F/α-cristobalite SiO₂(101) at a coverage of 4.9 nm⁻², etch step (*O)3SiF + HF(g) → (*O)2SiF2 + *OH (HF breaking the Si-O back bond), 1.63 nm² surface cell / RPBE//r2SCAN+rVV10 (remark: not checked against measurements) / E_ads = E(surface + reactant) − E(surface) − E(reactant) 0.09 eV / product energy relative to the separated reactants 0.66 eV / reaction energy E_rxn of product formation at the best site located, referenced to infinitely separated reactants -0.03 eV
H-terminated Si(111), reaction SiCl4(g) + H* → SiCl3* + HCl(g) (exchange with a surface group; the two bonds swap partners) at a surface Si atom, 1.15 nm² supercell / HSE06-D3(BJ)//r2SCAN+rVV10 (remark: not checked against measurements) / E(pre-reaction complex) − E(surface) − E(gas-phase reactant) -0.42 eV / E_rxn (non-interacting reactants to non-interacting products) 0.23 eV / E(adsorbed products before desorption) − E(separated reactants) 0.00 eV / desorption energy E_des of the gaseous product 0.23 eV
Si0.5Ge0.5(100)-(2×1), with one F on each dimer atom, etch step (*Ge)(*GeF)(*Si)SiF + HF(g) → (*GeF)(*Si)SiF2 + *GeH (HF breaking the Si-Ge back bond), at the Si that starts bonded to F at 1.59, Si at 2.35, Ge at 2.39 and Ge at 2.47 Å, whose 2.39 Å bond breaks, 1.22 nm² cell / rev-vdW-DF2//r2SCAN+rVV10 (remark: not checked against measurements; one random arrangement of the alloy) / E_ads = E(surface + reactant) − E(surface) − E(reactant) -0.49 eV / product energy relative to the separated reactants -0.48 eV